DFT results

HSE06 on r2SCAN geometries run on amorphous mixed oxide of indium, gallium and zinc in the atomic proportions 2:2:1, O atom (neighbours Zn at 1.96 Å (which has 4 O), In at 2.04 Å (6 O), In at 2.23 Å (5 O); 2.63 Å from the defect) at interstitial H (charge -1; as H on metal; nearest metals In at 1.8 Å, In at 2.1 Å, Ga at 3.3 Å, Zn at 3.4 Å and In at 3.6 Å) (remark: such values missed their lab check; a learned potential made the glass; usually not the lowest form at this charge) finished: quadrupole coupling C_Q of ¹⁷O = 6.08 MHz, field-gradient asymmetry η = 0.66
HSE06 on r2SCAN geometries run on amorphous oxide of In and Zn in the atomic ratio 2:1, O atom (bonded to 4 In; 3.19 Å from the defect) at an O vacancy holding one H (charge -1; as H on metal; the missing O was bonded to 3 In; nearest metals In at 1.5 Å, In at 2.1 Å, In at 2.4 Å, Zn at 2.4 Å and In at 3.6 Å) (remark: such values missed their lab check; a learned potential made the glass; it may ionize in a larger cell; metals trap two of the electrons, and in HSE06 such forms are almost never as stable as charge +1; includes a lasting rearrangement of the glass) finished: quadrupole coupling C_Q of ¹⁷O = -1.84 MHz
r2SCAN meta-GGA run on underdense amorphous InGaZnO4 of density 5.24 g/cm³, O atom (bonded to 2 Ga and 1 Zn; 3.05 Å from the defect) at an O vacancy holding one H (charge +1; as H on metal; the missing O was bonded to 2 In and 2 Zn; nearest metals Zn at 1.7 Å, In at 2.3 Å, Zn at 2.4 Å, In at 2.8 Å and Zn at 4.3 Å) (remark: such values missed their lab check; a learned potential made the glass; includes a lasting rearrangement of the glass) finished: quadrupole coupling C_Q of ¹⁷O = 3.77 MHz, field-gradient asymmetry η = 0.78
r2SCAN meta-GGA run on amorphous mixed oxide of indium, gallium and zinc in the atomic proportions 4:2:3, O atom (bonded to 2 In and 2 Zn; 2.57 Å from the defect) at an O vacancy holding one H (charge +1; as H on metal; the missing O was bonded to 2 In and 2 Zn; nearest metals Zn at 1.8 Å, Zn at 1.9 Å, In at 2.0 Å, In at 2.6 Å and In at 3.7 Å) (remark: such values missed their lab check; a learned potential made the glass) finished: quadrupole coupling C_Q of ¹⁷O = 2.05 MHz, field-gradient asymmetry η = 0.79
r2SCAN meta-GGA run on amorphous Ga2O3, O atom (bonded to 4 Ga at 1.86 to 2.08 Å), defect-free, quenched sample 4 (remark: such values missed their lab check; a learned potential made the glass) finished: quadrupole coupling C_Q of ¹⁷O = 4.37 MHz, field-gradient asymmetry η = 0.12
HSE06 on r2SCAN geometries run on amorphous mixed oxide of indium, gallium and zinc in the atomic proportions 10:1:1, O atom (bonded to 2 Ga and 1 Zn; 2.84 Å from the defect) at an O vacancy holding two H (charge 0; as two H on metals; the missing O was bonded to 2 In, 1 Ga and 1 Zn; nearest metals Ga at 2.2 Å, Zn at 2.2 Å, In at 2.2 Å, In at 2.3 Å and In at 3.6 Å) (remark: such values missed their lab check; a learned potential made the glass) finished: quadrupole coupling C_Q of ¹⁷O = 4.56 MHz
HSE06 on r2SCAN geometries run on amorphous In2O3, O atom (bonded to 3 In at 2.05 to 2.15 Å), defect-free, quenched sample 1 (remark: such values missed their lab check; a learned potential made the glass) finished: quadrupole coupling C_Q of ¹⁷O = 5.54 MHz
HSE06 on r2SCAN geometries run on amorphous oxide of In and Ga in the atomic ratio 3:1, O atom (bonded to 4 In at 2.10 to 2.45 Å), quenched, defect-free, sample ID 2 (remark: such values missed their lab check; a learned potential made the glass) finished: quadrupole coupling C_Q of ¹⁷O = 4.68 MHz
HSE06 on r2SCAN geometries run on amorphous mixed oxide of indium, gallium and zinc in the atomic proportions 1:1:4, O atom (bonded to 4 Zn; 2.83 Å from the defect) at an O vacancy holding two H (charge 0; as two H on metals; the missing O was bonded to 2 Ga and 1 Zn; nearest metals Zn at 1.9 Å, Ga at 1.9 Å, Ga at 2.1 Å, Ga at 3.0 Å and Ga at 3.1 Å) (remark: such values missed their lab check; a learned potential made the glass; includes a lasting rearrangement of the glass; the sign means little, as η is near 1) finished: quadrupole coupling C_Q of ¹⁷O = -1.19 MHz
r2SCAN with semicore states run on amorphous oxide of Ga and Zn in the atomic ratio 2:1, O atom (bonded to 2 Ga and 1 Zn at 1.81 to 1.93 Å), quenched, defect-free, sample ID 1 (remark: such values missed their lab check; a learned potential made the glass) finished: quadrupole coupling C_Q of ¹⁷O = 5.26 MHz
LAK on r2SCAN geometries run on amorphous mixed oxide of indium, gallium and zinc in the atomic proportions 1:3:2, O atom (bonded to 1 In, 1 Ga and 1 Zn at 1.84 to 2.16 Å), quenched, defect-free, sample ID 3 (remark: such values missed their lab check; a learned potential made the glass) finished: quadrupole coupling C_Q of ¹⁷O = 4.51 MHz
r2SCAN with semicore states run on amorphous oxide of In and Zn in the atomic ratio 1:5, O atom (bonded to 1 In and 3 Zn at 1.96 to 2.20 Å), quenched, defect-free, sample ID 2 (remark: such values missed their lab check; a learned potential made the glass) finished: quadrupole coupling C_Q of ¹⁷O = -1.95 MHz
r2SCAN with semicore states run on amorphous mixed oxide of indium, gallium and zinc in the atomic proportions 2:1:2, O atom (bonded to 2 In and 2 Zn at 2.01 to 2.28 Å), quenched, defect-free, sample ID 1 (remark: such values missed their lab check; a learned potential made the glass) finished: quadrupole coupling C_Q of ¹⁷O = 3.66 MHz
HSE06 on r2SCAN geometries run on amorphous mixed oxide of indium, gallium and zinc in the atomic proportions 2:1:1, O atom (bonded to 1 In, 1 Ga and 1 Zn; to 2 Ga and 1 Zn without the defect; 1.77 Å from the defect) at an O vacancy (charge +2; the missing O was bonded to 2 In and 2 Ga; nearest metals In at 2.2 Å, In at 2.5 Å, Ga at 2.5 Å, Ga at 2.6 Å and In at 3.0 Å) (remark: such values missed their lab check; a learned potential made the glass; includes a lasting rearrangement of the glass) finished: quadrupole coupling C_Q of ¹⁷O = -4.86 MHz
LAK on r2SCAN geometries run on amorphous Ga-Zn oxide (Ga:Zn = 1:2), O atom (neighbours Ga at 1.83 Å (which has 4 O), Zn at 1.90 Å (3 O), Zn at 2.01 Å (4 O); 2.82 Å from the defect) at an O vacancy (charge 0; the missing O was bonded to 1 Ga and 3 Zn; nearest metals Zn at 1.5 Å, Ga at 1.7 Å, Zn at 2.0 Å, Zn at 3.1 Å and Zn at 3.2 Å) (remark: such values missed their lab check; a learned potential made the glass) finished: quadrupole coupling C_Q of ¹⁷O = 4.00 MHz, field-gradient asymmetry η = 0.11
r2SCAN meta-GGA run on amorphous mixed oxide of indium, gallium and zinc in the atomic proportions 3:2:1, O atom (neighbours Ga at 1.89 Å (which has 3 O), Zn at 1.93 Å (4 O), In at 2.11 Å (5 O); 3.18 Å from the defect) at an O vacancy (charge 0; the missing O was bonded to 2 In, 1 Ga and 1 Zn; nearest metals Zn at 1.7 Å, Ga at 1.7 Å, In at 2.6 Å, In at 3.0 Å and In at 3.7 Å) (remark: such values missed their lab check; a learned potential made the glass) finished: quadrupole coupling C_Q of ¹⁷O = 5.57 MHz, field-gradient asymmetry η = 0.70
HSE06 on r2SCAN geometries run on amorphous In-Ga oxide (In:Ga = 1:1), O atom (bonded to 2 In and 1 Ga; 2.41 Å from the defect) at an O vacancy holding one H (charge +1; as H on metal; the missing O was bonded to 3 In; nearest metals In at 2.0 Å, In at 2.1 Å, In at 2.5 Å, Ga at 3.2 Å and In at 3.5 Å) (remark: such values missed their lab check; a learned potential made the glass) finished: quadrupole coupling C_Q of ¹⁷O = 6.34 MHz
r2SCAN meta-GGA run on amorphous oxide of In and Zn in the atomic ratio 1:1, O atom (bonded to 3 In and 1 Zn at 1.95 to 2.28 Å), quenched, defect-free, sample ID 1 (remark: such values missed their lab check; a learned potential made the glass) finished: quadrupole coupling C_Q of ¹⁷O = 2.07 MHz, field-gradient asymmetry η = 0.48
r2SCAN meta-GGA run on amorphous oxide of In and Zn in the atomic ratio 5:1, O atom (bonded to 3 In and 1 Zn; 2.63 Å from the defect) at an O vacancy holding two H (charge +2; as one H on metal and a hydroxyl; the missing O was bonded to 4 In and 1 Zn; nearest metals Zn at 2.0 Å, In at 2.3 Å, In at 2.6 Å, In at 2.7 Å and In at 2.8 Å) (remark: such values missed their lab check; a learned potential made the glass) finished: quadrupole coupling C_Q of ¹⁷O = -1.89 MHz, field-gradient asymmetry η = 0.63
HSE06 on r2SCAN geometries run on amorphous Ga-Zn oxide (Ga:Zn = 1:5), O atom (bonded to 4 Zn; 3.09 Å from the defect) at interstitial H (charge -1; as H on metal; nearest metals Zn at 1.6 Å, Zn at 1.7 Å, Zn at 2.2 Å, Zn at 2.8 Å and Zn at 3.2 Å) (remark: such values missed their lab check; a learned potential made the glass; usually not the lowest form at this charge; includes a lasting rearrangement of the glass; the sign means little, as η is near 1) finished: quadrupole coupling C_Q of ¹⁷O = 2.63 MHz
r2SCAN meta-GGA run on amorphous mixed oxide of indium, gallium and zinc in the atomic proportions 1:3:6, O atom (bonded to 1 In, 1 Ga and 1 Zn; 3.44 Å from the defect) at interstitial H (charge -1; as H on metal; nearest metals Ga at 1.6 Å, In at 2.4 Å, Zn at 2.9 Å, Ga at 2.9 Å and Ga at 3.0 Å) (remark: such values missed their lab check; a learned potential made the glass; usually not the lowest form at this charge) finished: quadrupole coupling C_Q of ¹⁷O = 5.87 MHz, field-gradient asymmetry η = 0.39
LAK on r2SCAN geometries run on amorphous In-Ga-Zn oxide (In:Ga:Zn = 3:1:1), O atom (bonded to 1 In, 1 Ga and 2 Zn; to 2 In, 1 Ga and 1 Zn without the defect; 2.19 Å from the defect) at an O vacancy (charge 0; the missing O was bonded to 2 In and 1 Zn; nearest metals In at 1.7 Å, Zn at 1.8 Å, In at 1.9 Å, In at 3.3 Å and Zn at 3.3 Å) (remark: such values missed their lab check; a learned potential made the glass; it may ionize in a larger cell; includes a lasting rearrangement of the glass) finished: quadrupole coupling C_Q of ¹⁷O = 2.04 MHz
LAK on r2SCAN geometries run on amorphous oxide of In and Ga in the atomic ratio 2:1, O atom (bonded to 3 In; 3.97 Å from the defect) at interstitial H (charge +1; as a hydroxyl; nearest metals Ga at 2.4 Å, In at 2.4 Å, Ga at 2.6 Å, Ga at 2.6 Å and In at 2.8 Å) (remark: such values missed their lab check; a learned potential made the glass; includes a lasting rearrangement of the glass) finished: quadrupole coupling C_Q of ¹⁷O = -3.45 MHz
LAK on r2SCAN geometries run on amorphous mixed oxide of indium, gallium and zinc in the atomic proportions 5:1:3, O atom (bonded to 2 In and 2 Zn; 3.42 Å from the defect) at an O vacancy (charge 0; the missing O was bonded to 2 In, 1 Ga and 1 Zn; nearest metals In at 1.6 Å, In at 2.0 Å, Zn at 2.5 Å, Ga at 2.8 Å and Zn at 3.6 Å) (remark: such values missed their lab check; a learned potential made the glass) finished: quadrupole coupling C_Q of ¹⁷O = -1.86 MHz